First-principles data

one-shot HSE06 on r2SCAN+rVV10 orbitals and geometries gives a vacuum-separated HfO₂ (011) slab containing 8 cation planes and constructed from the non-centrosymmetric orthorhombic structure (space group Pca2_1) (polar c axis, 1×2 supercell, 1 OH⁻ adsorbed on the positive surface and as many H⁺ on the negative surface per 74 Å² cell) (remark: not checked against measurements; sensitive to the arrangement of H; the k-mesh can miss a band edge) an ionisation energy (polarization's positive face) of 6.13 eV, an ionisation energy (polarization's negative face) of 6.65 eV, an electron affinity (polarization's positive face) of 2.00 eV, an electron affinity (polarization's negative face) of 2.52 eV and a theoretical band gap (counting any surface states) of 4.13 eV.

HSE06 on r2SCAN+rVV10 geometries gives a vacuum-separated ZrO₂ (010) slab containing 6 cation planes and constructed from the non-centrosymmetric orthorhombic structure (space group Pca2_1) (polar along c, each face carrying 2 H₂O per 27 Å² surface cell) (remark: this method missed its lab check; sensitive to the arrangement of H; the k-mesh can miss a band edge) an ionisation energy (from the bulk band edge, mean of both faces) of 8.00 eV.

HSE06 on r2SCAN+rVV10 geometries predicts that a freestanding (001)-oriented monoclinic Hf₀.₅Zr₀.₅O₂ (P21/c) thin film with a thickness of 2 cation layers (ordering: alternating Hf/Zr planes, surface substitution: O → 2 F, substitutions per face per cell: 2, cell area: 27 Å²) (remark: this method missed its lab check; the k-mesh can miss a band edge) has an ionisation energy (from the bulk band edge, face with the higher vacuum level) of 10.65 eV and an ionisation energy (from the bulk band edge, face with the lower vacuum level) of 10.55 eV.